First-principles data

CaAgSi2 (Cmcm) by r2SCAN → total magnetic moment per atom 0.00 μ_B/atom
spinel ZnIn2O4 (Fd-3m) by r2SCAN+rVV10 → total magnetic moment per atom 0.00 μ_B/atom